Relaxed structures from a DFT study of these cases:
- interstitial Cl in AuAl2 (Fm-3m)
- Cl on Al's site in AuAl2 (Fm-3m)
- Cl on Au's site in AuAl2 (Fm-3m)

They can include metastable forms and reference structures, such as a clean host or a free molecule. Learned potentials proposed many of the starting structures, and made any amorphous part.

A periodic cell (Al128Au64Cl), relaxed in r2SCAN:
193
Lattice="0 12.0247 12.0247 12.0247 0 12.0247 12.0247 12.0247 0" pbc="T T T"
Al 7.513 7.513 1.488
Al 10.524 10.524 1.488
Al 1.282 1.283 1.691
Al 4.728 4.729 1.69
Au 3.006 3.005 2.382
Au 6.08 3.006 3.074
Au 3.006 6.081 3.074
Au 15.031 11.957 3.074
Au 11.957 15.031 3.074
Al 7.535 4.556 4.538
Al 4.556 7.535 4.538
Al 7.519 7.519 4.502
Al 10.517 7.52 4.498
Al 7.52 10.517 4.498
Al 10.519 10.518 4.502
Al 13.482 10.502 4.538
Al 10.502 13.482 4.538
Al 4.536 1.476 4.61
Al 1.476 4.536 4.609
Al 4.536 4.536 4.609
Al 13.501 13.501 4.61
Au 9.019 9.019 6.01
Au 6.036 6.036 6.051
Au 12.001 12.001 6.051
Au 15.031 15.031 6.056
Al 7.52 1.51 7.527
Al 4.522 4.522 7.542
Al 7.52 4.502 7.527
Al 10.502 4.523 7.484
Al 1.51 7.52 7.527
Al 4.502 7.52 7.527
Al 7.531 7.531 7.528
Al 10.527 7.51 7.515
Al 13.514 7.534 7.485
Al 4.523 10.502 7.484
Al 7.51 10.527 7.515
Al 10.506 10.506 7.528
Al 13.535 10.517 7.527
Al 16.527 10.517 7.527
Al 7.535 13.514 7.484
Al 10.517 13.535 7.527
Al 13.515 13.515 7.542
Al 16.546 13.515 7.542
Al 10.517 16.527 7.527
Al 13.515 16.547 7.542
Au 9.015 6.015 9.019
Au 6.015 9.015 9.019
Au 12.022 9.022 9.019
Au 18.04 9.022 9.019
Au 9.022 12.022 9.019
Au 15.031 12.025 9.024
Au 21.04 12.022 9.019
Au 12.025 15.031 9.024
Au 18.037 15.031 9.024
Au 9.022 18.04 9.019
Au 15.031 18.037 9.024
Au 12.022 21.04 9.019
Al 13.337 4.7 10.268
Al 4.701 13.336 10.267
Al 10.476 1.52 10.511
Al 7.504 4.514 10.521
Al 10.476 4.493 10.511
Al 4.514 7.504 10.521
Al 7.514 7.514 10.527
Al 10.522 7.515 10.52
Al 13.544 7.561 10.511
Al 16.518 7.561 10.511
Al 1.52 10.476 10.511
Al 4.493 10.476 10.511
Al 7.515 10.522 10.52
Al 10.523 10.523 10.527
Al 13.523 10.533 10.521
Al 16.539 10.533 10.521
Al 19.538 10.523 10.527
Al 7.561 13.544 10.511
Al 10.533 13.523 10.521
Al 13.53 13.53 10.529
Al 16.532 13.53 10.529
Al 19.529 13.523 10.521
Al 7.561 16.518 10.511
Al 10.533 16.539 10.521
Al 13.53 16.532 10.529
Al 16.532 16.532 10.529
Al 10.523 19.538 10.527
Al 13.523 19.529 10.521
Au 6.012 6.011 12.023
Au 12.042 5.995 11.996
Au 9.019 9.018 12.02
Au 15.031 9.031 12.024
Au 5.996 12.041 11.996
Au 12.026 12.026 12.023
Au 18.036 12.026 12.023
Au 9.031 15.031 12.023
Au 15.031 15.031 12.027
Au 21.031 15.031 12.023
Au 12.026 18.036 12.023
Au 15.031 21.03 12.023
Al 10.479 4.507 13.519
Al 7.514 7.514 13.519
Al 10.525 7.513 13.513
Al 13.53 7.558 13.52
Al 16.532 7.558 13.52
Al 4.507 10.479 13.519
Al 7.513 10.524 13.513
Al 10.523 10.523 13.519
Al 13.522 10.532 13.525
Al 16.54 10.532 13.525
Al 19.539 10.523 13.519
Al 7.558 13.53 13.519
Al 10.532 13.522 13.525
Al 13.527 13.527 13.521
Al 16.535 13.527 13.521
Al 19.529 13.522 13.525
Al 22.504 13.53 13.519
Al 7.558 16.532 13.519
Al 10.532 16.54 13.525
Al 13.527 16.535 13.521
Al 16.535 16.535 13.521
Al 19.529 16.54 13.525
Al 10.523 19.539 13.519
Al 13.522 19.529 13.525
Al 16.54 19.529 13.525
Al 13.53 22.504 13.519
Al 13.309 4.729 13.715
Al 4.73 13.307 13.716
Au 9.017 6.018 15.022
Au 6.018 9.017 15.022
Au 12.019 9.02 15.022
Au 18.043 9.02 15.022
Au 9.02 12.019 15.022
Au 15.031 12.023 15.021
Au 21.042 12.019 15.022
Au 12.023 15.031 15.021
Au 18.039 15.031 15.021
Au 9.02 18.043 15.022
Au 15.031 18.039 15.021
Au 12.019 21.041 15.022
Al 10.518 7.519 16.526
Al 7.519 10.518 16.526
Al 10.517 10.517 16.523
Al 13.528 10.525 16.52
Al 16.534 10.525 16.52
Al 10.525 13.528 16.52
Al 13.521 13.521 16.512
Al 16.541 13.521 16.512
Al 19.537 13.528 16.52
Al 10.525 16.534 16.52
Al 13.521 16.541 16.512
Al 16.541 16.541 16.512
Al 19.537 16.534 16.52
Al 13.528 19.537 16.52
Al 16.534 19.537 16.52
Al 19.545 19.545 16.523
Al 13.481 7.535 16.563
Al 7.535 13.482 16.562
Al 22.527 16.58 16.562
Al 16.58 22.527 16.562
Au 9.018 9.019 18.035
Au 15.031 9.007 18.018
Au 12.018 12.018 18.017
Au 18.044 12.018 18.017
Au 9.007 15.031 18.018
Au 15.031 15.031 18.004
Au 21.055 15.031 18.018
Au 12.018 18.044 18.017
Au 18.044 18.044 18.017
Au 15.031 21.055 18.018
Au 24.026 18.061 18.076
Au 18.06 24.026 18.076
Al 10.527 10.527 19.539
Al 13.514 10.502 19.509
Al 10.502 13.514 19.509
Al 13.529 13.529 19.475
Al 16.533 13.529 19.475
Al 13.529 16.533 19.475
Al 16.533 16.533 19.475
Al 19.559 16.548 19.509
Al 19.535 19.535 19.539
Al 16.548 19.559 19.509
Al 22.53 19.556 19.553
Al 19.556 22.531 19.553
Au 15.031 11.986 20.989
Au 11.987 15.031 20.99
Au 18.075 15.031 20.99
Au 15.031 18.075 20.99
Al 13.336 13.336 22.292
Al 16.725 16.725 22.293
Al 19.539 19.54 22.544
Al 22.546 22.547 22.544
Cl 15.031 15.027 23.209
Au 12.041 12.041 24.021
Au 18.02 18.02 24.021
Au 21.043 21.043 24.045
